Simulation summary

Q: What does BEEF-vdW on rev-vdW-DF2 geometries give for an ordered monolayer of the thiol C11H25NS (R-SH → RS* + ½ H2, R = 11-aminoundecyl) on adsorbate-free Cu(111) surface (1-molecule cell, 3.64 molecules/nm²) (remark: this kind of calculation missed its lab check; without the metal adatoms that real thiolates bind; such changes were mostly too negative)?
A: The change in work function on coating is -0.21 eV.

Task: estimate the r2SCAN+rVV10 on rev-vdW-DF2 geometries result for an ordered monolayer of the carboxylic acid C9H18O2 (R-COOH → RCOO* + H*, R = octyl, H* on a surface anion) on pristine Cu2O(111) (1-molecule cell, 3.23 molecules/nm²) (remark: this kind of calculation missed its lab check; such changes were mostly too negative; a non-stoichiometric surface may be more stable; protons moved, so the layer isn't quite the equation's product; includes a rearrangement of the surface).
Answer: change in work function on coating (the step in the vacuum level, with no band bending) -1.47 eV

Task: estimate the r2SCAN+rVV10 on rev-vdW-DF2 geometries result for an ordered monolayer of the sulfonic acid C6H6O3S (R-SO3H → RSO3* + H*, R = phenyl, H* on a surface anion) on alpha-phase Al2O3 with a clean exposed (0001) plane (1-molecule cell, 2.56 molecules/nm²) (remark: this kind of calculation missed its lab check; such changes were mostly too negative).
Answer: change in work function on coating (the step in the vacuum level, with no band bending) 0.29 eV

Task: estimate the optB88-vdW on rev-vdW-DF2 geometries result for an ordered monolayer of the carboxylic acid C9H18O2 (R-COOH → RCOO* + H*, R = octyl, H* on a surface anion) on bare (-111) surface of the monoclinic polymorph of HfO2 (2-molecule cell, 4.58 molecules/nm²) (remark: this kind of calculation missed its lab check; such changes were mostly too negative).
Answer: change in work function on coating (the step in the vacuum level, with no band bending) -1.54 eV